First-principles data

Task: estimate the r2SCAN+rVV10 result for a free-standing (111) film of 2 cation layers cut from polar orthorhombic (Pca21) Hf0.5Zr0.5O2 (polar axis c, Hf and Zr in alternate planes, bare) (remark: not checked against measurements).
Answer: mean cation Bader charge in cation layer 1 (counted from the polarization's positive face) 2.64 e and mean cation Bader charge in cation layer 2 (counted from the polarization's positive face) 2.64 e

Q: What does r2SCAN+rVV10 give for a slab model of the orthorhombic Pca21 HfO2 (110) surface (free-standing, 8 cation layers) (polar axis c, with 3 HCl taken up on each face per 36 Å² cell) (remark: not checked against measurements; some molecules are loosely bound and turn easily; sensitive to the arrangement of H)?
A: The mean cation Bader charge in cation layer 1 (counted from the face with the higher vacuum level) is 2.62 e, the mean cation Bader charge in cation layer 2 (counted from the face with the higher vacuum level) is 2.64 e, the mean cation Bader charge in cation layer 3 (counted from the face with the higher vacuum level) is 2.66 e, the mean cation Bader charge in cation layer 4 (counted from the face with the higher vacuum level) is 2.66 e, the mean cation Bader charge in cation layer 5 (counted from the face with the higher vacuum level) is 2.66 e and the mean cation Bader charge in cation layer 6 (counted from the face with the higher vacuum level) is 2.66 e.

Task: estimate the r2SCAN+rVV10 result for a slab model of the monoclinic ZrO2 (-111) surface (P21/c, free-standing, 5 cation layers) (1×2 cell, bare) (remark: not checked against measurements).
Answer: mean cation Bader charge in cation layer 1 (counted from the surface, mean of both faces) 2.64 e, mean cation Bader charge in cation layer 2 (counted from the surface, mean of both faces) 2.68 e and mean cation Bader charge in cation layer 3 (counted from the surface, mean of both faces) 2.67 e